Calculated properties

| Compound | Case | Functional | Remark | Result |
|---|---|---|---|---|
| clean W(110) surface | MoF6 adsorbed on a full inhibitor layer of pyridine (bound by pyridine → C5H4N* + ½ H2; 4.7 per nm²), less one molecule per cell,, supercell area 1.48 nm², p_gas = 10 Pa | transition-state theory on r²SCAN+rVV10 | not checked against measurements; it binds more strongly between the inhibitors; the adsorbed precursor is ionized, so this holds only at about one per cell; with estimated vibrations | log₁₀ of the equilibrium fractional surface coverage of the undissociated molecule at 400 °C, reactions excluded 0.0 |
| fluorinated monoclinic HfO2(-111), with 18.3 F per nm² | reaction Hf(acnac)2* + 2 F* → Hf vacancy + HfF2(acnac)2(g) (acnac = 4-iminopent-2-en-2-olate) at a top Hf atom (originally bonded to already come out onto the surface, 6.3 Å from its site, and has 6 F), in a rebuilt form of the surface, 1.31 nm² cell | rev-vdW-DF2//r²SCAN+rVV10 | not checked against measurements; the surface has many rebuilt forms, and lower ones may exist; the surface is metastable, as it has a lower form | E_des of the etch product 3.40 eV |